Q: What does HISS give for an O vacancy near the interface of HfO2/SiO2 on Si(001) (1.8 Å into the amorphous HfO2 from interface 3, the second interface of SiO2 with HfO2, at a site bonded to 3 Hf, Fermi level at the VBM of Si, against O2 molecules) (remark: one site in one model; a lower structure may be missing; not checked against measurements)?
A: The E_f (q = +2) is 4.60 eV.

Q: What does rev-vdW-DF2 give for SiBrI2 adsorbed on a Si-terminated ZrSi2(021) slab (axes c < a < b) (remark: this method missed its lab check; some starts fell apart, so it may be short-lived)?
A: The E_f (vs. HBr(g), SiH4(g), HI(g), H2(g)) is -3.57 eV.

Q: What does HSE06 give for O_i in the interfacial region of HfO2 on Si(001) (0.9 Å into the amorphous HfO2 from interface 2, the lower (001) face of Si against HfO2, bonded to 1 Hf + 1 Si at charge 0, bonded to 1 Hf + 1 Si at charge -2, Fermi level at the VBM of Si, against O2 molecules) (remark: one site in one model; the defect moves or rebonds away from this site; not checked against measurements)?
A: The E_f (q = 0) is -3.67 eV.

Q: What does r2SCAN+rVV10//rev-vdW-DF2 give for atomic Rh adsorbed on Si-terminated MnP-type RhSi(011) (axes b < a < c) precovered with 2.5 Cl per nm² (1.58 nm² cell) (remark: the same calculation in rev-vdW-DF2 missed its lab check on clean surfaces)?
A: The ΔEf (reference: Rh(s)) is 0.66 eV and the coverage-induced change in adsorption energy from the clean surface (positive if weaker) is -0.11 eV.

Task: estimate the r2SCAN+rVV10//rev-vdW-DF2 result for Zr(CH2)(CH3) on Al-terminated ZrAl3(110) with the ZrAl₃-type (D0₂₃) structure (remark: the same calculation in rev-vdW-DF2 missed its lab check).
Answer: E_f [reference phases: Zr(s), CH4(g), H2(g)] 0.50 eV

Q: What does r2SCAN+rVV10//rev-vdW-DF2 give for cyclo-CCHCHCHCHCH/RuAl(110) (Al/Ru termination) (remark: the same calculation in rev-vdW-DF2 missed its lab check; the slab's lower magnetic state isn't used)?
A: The formation energy referenced to gas-phase CH4 and H2 is 6.21 eV.

Task: estimate the HISS result for an O-vacancy defect close to the HfO2-on-InP(001) interface (InP termination: In) (3.3 Å into the amorphous HfO2 from interface 1, the upper cation-terminated (001) face of InP against HfO2, at a site bonded to 4 Hf, Fermi level at the VBM of InP, against O2 molecules) (remark: one site in one model; not converged with the cell's size; a lower structure may be missing; not checked against measurements).
Answer: E_f (q = +2) -0.81 eV

Task: estimate the RPBE//rev-vdW-DF2 result for Si/Ti-terminated Ti5Si3(0001) with adsorbed SiH3SiHSiH3 (remark: the same calculation in rev-vdW-DF2 missed its lab check; the program warned about an electronic state).
Answer: formation energy referenced to gas-phase SiH4 and H2 -1.51 eV